CoGeTe3 [R-3] by r2SCAN+rVV10 -> DOS effective mass md* of the conduction band 1.5 m0, 300 K effective density of conduction-band states NC 4.8e+19 cm⁻³, ΔE to next CB 0.66 eV, mh* 0.68 m0, density-of-states mass md* for holes 2.1 m0, effective density of states for holes at room temperature 7.6e+19 cm⁻³
Rb3In(OH)6 [R-3c] by r²SCAN -> DOS effective mass md* of the conduction band 0.47 m0, 300 K effective density of conduction-band states NC 8e+18 cm⁻³, ΔE to next CB 1.72 eV, mh* 7.1 m0, density-of-states mass md* for holes 11 m0, effective density of states for holes at room temperature 9.5e+20 cm⁻³